DFT results

HSE06 run on β-Ga2O3 (space group C2/m), Ge on Ga's site next to a vacancy of O finished: binding energy (positive if they attract) (Ge_Ga(+1) + v_O(0) + 2 e⁻ → Ge_Ga–v_O(-1)) = 0.45 eV
HSE06 run on θ-alumina (space group No. 12), Al-site Si complexed with an O-site vacancy (SiAl–VO) finished: binding energy (positive if they attract) (Fermi level at mid-gap) = 0.35 eV, binding energy (positive if they attract) (between neutral defects) = 1.16 eV
PBE0 run on rhombohedral perovskite lanthanum aluminate, La-site Ca complexed with O-site F (CaLa–FO) finished: binding energy (positive if they attract) (Ca_La(0) + F_O(+1) → Ca_La–F_O(+1)) = 0.16 eV, binding energy (positive if they attract) (Ca_La(-1) + F_O(+1) → Ca_La–F_O(0)) = 0.28 eV